Simulation summary

When the reaction O-H* + Ru(C6H6)(chd) → O-Ru(C6H6)(chd·H)* (Ru(C6H6)(chd) = (benzene)(1,3-cyclohexadiene)ruthenium) on a-SiO₂ with a surface OH coverage of 4.1 per nm² (1.45 nm² periodic slab, gas held at 10 Pa) is calculated with transition-state theory on rev-vdW-DF2//r²SCAN+rVV10 (remark: this method missed its lab check on sticking probabilities; a lower path may exist; one patch of a glass that a learned potential made; the slab has a lower form), the Arrhenius parameter E_a for the rate constant from the adsorbed state at 250 °C is 0.61 eV, the base-10 logarithm of the unimolecular rate constant from the adsorbed state in s⁻¹ at 250 °C is 6.7, the log10 of the back-reaction rate constant in s⁻¹ at 250 °C is 5.3 and the log₁₀ of the forward reaction rate per surface site (s⁻¹) at 250 °C, back reaction ignored is 0.9. We ran transition-state theory on ωB97M-V//r²SCAN+rVV10 on the reaction N-H* + Hf(NMe2)4 → N-Hf(NMe2)3* + HNMe2 (Hf(NMe2)4 = tetrakis(dimethylamido)hafnium) at a full inhibitor layer of pivalic acid (bound by tBuCOOH + NH2* → C5H9O2* + NH3; 3.4 per nm²), less one molecule per cell, on amorphous Si₃N₄ with 4.3×10¹⁴ cm⁻² NH₂ and 4.3×10¹⁴ cm⁻² NH (1.16 nm² periodic slab, gas held at 10 Pa) (remark: not checked against measurements; its edge-sharing tetrahedra may be unusually reactive; one patch of a glass that a learned potential made; the slab has a lower form; with estimated vibrations) and found that its Arrhenius parameter E_a for the rate constant from the adsorbed state at 250 °C is 2.27 eV, its base-10 logarithm of the unimolecular rate constant from the adsorbed state in s⁻¹ at 250 °C is -13.3, its log10 of the back-reaction rate constant in s⁻¹ at 250 °C is 7.1 and its lg of the reactive collision probability at the surface at 250 °C is -25.4. We ran transition-state theory on optB88-vdW//r²SCAN+rVV10 on the reaction O-H* + Mo(PhEt)2 → O-Mo(PhEt)(PhEt·H)* (Mo(PhEt)2 = bis(ethylbenzene)molybdenum) at a full inhibitor layer of (dimethylamino)trimethylsilane (bound by SiMe3(NMe2) + H* → SiC3H9* + C2H7N; 2.7 per nm²), less one molecule per cell, on a-Al₂O₃ with a surface OH coverage of 7.2 per nm² (1.11 nm² periodic slab, gas held at 10 Pa) (remark: not checked against measurements; crowded by its periodic images; one patch of a glass that a learned potential made; the slab has a lower form; with estimated vibrations) and found that its Arrhenius parameter E_a for the rate constant from the adsorbed state at 250 °C is 1.55 eV, its base-10 logarithm of the unimolecular rate constant from the adsorbed state in s⁻¹ at 250 °C is -2.7 and its log₁₀ of the forward reaction rate per surface site (s⁻¹) at 250 °C, back reaction ignored is -5.7. When the reaction [C2H5O]* + MoCl5 → Cl* + [C2H5O]MoCl4 at a full inhibitor layer of ethanol (bound by EtOH → C2H5O* + ½ H2; 5.7 per nm²) on Ru (0001), bare (1.57 nm² periodic slab, gas held at 10 Pa) is calculated with transition-state theory on optB88-vdW//r²SCAN+rVV10 (remark: not checked against measurements; a lower path may exist; from a constrained structure, not a true saddle; the adsorbed precursor is ionized, so this holds only at about one per cell; the products lie above the transition state; the top may be a constrained point on the way into the layer; with estimated vibrations), the Arrhenius parameter E_a for the rate constant from the adsorbed state at 400 °C is 0.98 eV and the base-10 logarithm of the unimolecular rate constant from the adsorbed state in s⁻¹ at 400 °C is 4.9. We ran transition-state theory on optB88-vdW//r²SCAN+rVV10 on the reaction Ru(cymene)(chd) → RuC16H20* + H* + H* (in which further bonds part too; Ru(cymene)(chd) = (1,3-cyclohexadiene)(p-cymene)ruthenium) on bare W(110) (1.13 nm² cell, gas at 10 Pa) (remark: r2SCAN+rVV10 missed its lab check on sticking probabilities; crowded by its periodic images; from a constrained structure, not a true saddle; the adsorbed molecule has a nearly broken bond; with estimated vibrations) and found that its Arrhenius parameter E_a for the rate constant from the adsorbed state at 250 °C is 0.79 eV and its base-10 logarithm of the unimolecular rate constant from the adsorbed state in s⁻¹ at 250 °C is 6.1. When the reaction TiCl4 → TiCl3* + Cl* on bare TiN(100) surface (1.16 nm² periodic slab, gas held at 10 Pa) is calculated with transition-state theory on r²SCAN+rVV10 (remark: this method missed its lab check on sticking probabilities; a structure isn't fully relaxed; the path was followed in a higher electronic state), the Arrhenius parameter E_a for the rate constant from the adsorbed state at 250 °C is 1.26 eV, the log10(A / s⁻¹) for the reaction from the adsorbed state at 250 °C is 13.4, the base-10 logarithm of the unimolecular rate constant from the adsorbed state in s⁻¹ at 250 °C is 1.3, the log10 of the back-reaction rate constant in s⁻¹ at 250 °C is 9.8 and the log₁₀ of the forward reaction rate per surface site (s⁻¹) at 250 °C, back reaction ignored is 1.3. We ran transition-state theory on HSE06-D3(BJ)//r²SCAN+rVV10 on the reaction O-H* + HfCp(NMe2)3 → O-Hf(C5H5)(NMe2)2* + HNMe2 (HfCp(NMe2)3 = (cyclopentadienyl)tris(dimethylamido)hafnium) at a full inhibitor layer of iodoethane (bound by EtI → C2H5* + I*; 1.7 per nm²), less one molecule per cell, on a-HfO₂ with a surface OH coverage of 6.7 per nm² (1.19 nm² periodic slab, gas held at 10 Pa) (remark: not checked against measurements; one patch of a glass that a learned potential made; with estimated vibrations) and found that its Arrhenius parameter E_a for the rate constant from the adsorbed state at 250 °C is 0.53 eV, its base-10 logarithm of the unimolecular rate constant from the adsorbed state in s⁻¹ at 250 °C is 6.7 and its lg of the reactive collision probability at the surface at 250 °C is 0.0.